## Sr2RhF7 (P21/c), (102) surface, ending in F over 4 F and SrRh, from the bulk band edges
r2SCAN results
ionization potential (IP): 6.9 eV

## Ga3Al2P3S3 (Pmm2), Al vacancy, in the growth that favours it most
r2SCAN with HSE06 band edges results
E_form (E_F at midgap): 2.58 eV

## CaS4Sc2 (#62), Tb replacing Ca (Tb_{Ca}), in the growth that favours it most
r2SCAN with HSE06 band edges results
E_form (E_F at midgap): -0.72 eV

## S4SbTi (#12)
r2SCAN+rVV10 results
computed electronic band gap of a single layer: 0.00 eV

## alpha-Al2O3, Ga–O complex (Ga_{Al}–O_{i})
HSE06 results
remark: the host may rearrange around Ga_Al–O_i(+2); shallow levels aren't counted
maximum stable charge: 2 e

## HfSe0.75S2.25 (P21/m), random alloy
r2SCAN+rVV10 results
heat of mixing: 8.1 meV/atom
alloy interaction parameter: 0.058 eV per shared site
D_calc: 6.03 g/cm3
deviation from Vegard's law, (V − V_Vegard)/V_Vegard: 0.6 %

## Ba3O18P4V2 (#2), C replacing O (C_{O}), site 2i at 0.05 0.48 0.13
HSE06 results
remark: further charges may be stable
(+2/+3) level relative to the valence band maximum: 1.00 eV
(+2/+3) level's depth below the conduction band minimum: 2.22 eV
(+1/+2) level relative to the valence band maximum: 1.65 eV
(+1/+2) level's depth below the conduction band minimum: 1.57 eV

## D022 Al3V(112) surface (#139), Al3V-terminated, with Al3V beneath
r2SCAN results
surface energy γ: 1.7 J m-2

## In2TeS2 (I41md), (001) surface, ending in half a plane of In over Te, from the bulk band edges
r2SCAN+rVV10 results
ionization potential (IP): 5.5 eV

## chalcopyrite MgSb2Sn, Sb vacancy (V_{Sb})
r2SCAN+rVV10 with HSE06 band edges results
zero-phonon transition energy for electron capture by the q = 0 defect: 0.67 eV
reorganisation energy λ for electron capture by a centre of charge 0: 0.16 eV
⟨ħω⟩ (e⁻ capture, initial q = 0): 13 meV
classical electron capture barrier ΔE_b (initial charge 0): 0.40 eV
emission peak energy for radiative electron capture in charge state 0: 0.51 eV
luminescence band width at 300 K for capture of an electron by the defect with charge 0: 0.22 eV

## Ba2F10Mg3 (#12), excess electron self-trapped as a small polaron
r2SCAN results
self-trapping energy: 0.83 eV
energy level below the conduction band minimum: 2.98 eV
distortion energy E_dist: 2.15 eV

## elpasolite Cs2F6NaSc
r2SCAN with HSE06 band edges results
remark: only lower bounds
p-type Fermi-level pinning energy relative to the valence band maximum: 0.48 eV
E_C − E_F at the n-type dopability limit: 0.90 eV